Crystal & Case & Theory & Surface preparation energy (distortion to the adsorption geometry) [eV] & Adsorbate distortion energy [eV] & Adsorbate-surface interaction energy relative to the deformed fragments [eV] & E$_{ads}$,nl (nonlocal dispersion part of the adsorption energy) [eV] \\
\hline
aniline adsorbed on α-cristobalite SiO2(101) with 4.9 single silanols per nm² & coverage 0.61 per nm², intact & r²SCAN+rVV10 & 0.17 & 0.02 & -1.04 & -0.29 \\